First-principles data

PET-OMat-S (machine-learned potential) gives RbInTe2 (I4/mcm) a V/N of 38.9 A^3/atom. PET-OMat-S (machine-learned potential) predicts that Dy2IrNi intermetallic (Fm-3m, no. 225) has a V/N of 19.7 A^3/atom. LDA gives InScZnO4 (R3m) (-2% uniaxial strain along [11-20]) a V/N of 12.2 A^3/atom. PBEsol gives In4Te2SeS (I-4m2, no. 119) (+4.5% isotropic strain within the (001) plane) a V/N of 28.0 A^3/atom.